## compound (HO)3Si–OCH3
OrbMol (a learned potential, on PBE0 structures) results
Si-O bond energy: 5.315 eV
reaction energy with an F atom: -1.557 eV

## compound H2(H3C)Si–OSi(OH)3
ωB97M-V (PySCF, basis: jun-cc-pV(Q+d)Z) results
Si-O bond energy: 5.856 eV
reaction energy with an F atom: -0.808 eV

## compound (HO)3Si–OSiH3
OrbMol (a learned potential, on PBE0 structures) results
Si-O bond energy: 6.115 eV
reaction energy with a CF radical: -1.601 eV

## compound F3Si–OSiH3
OrbMol (a learned potential, on PBE0 structures) results
Si-O bond energy: 6.170 eV
reaction energy with an F atom: -0.641 eV

## H2FSi-OH
OrbMol (a learned potential, on PBE0 structures) results
Si-O bond energy: 5.659 eV
reaction energy with an F atom: -0.947 eV

## H2(HO)Si-OH
MP2 (Psi4) results
Si-O bond energy: 5.841 eV
reaction energy with an F atom: -1.183 eV

## H2FSi-OSiF3
OrbMol (a learned potential, on PBE0 structures) results
Si-O bond energy: 6.224 eV
reaction energy with a CF radical: -0.909 eV

## compound F2(H3SiO)Si–OH
B3LYP-D4 (PySCF) results
Si-O bond energy: 5.727 eV
reaction energy with an F atom: -1.121 eV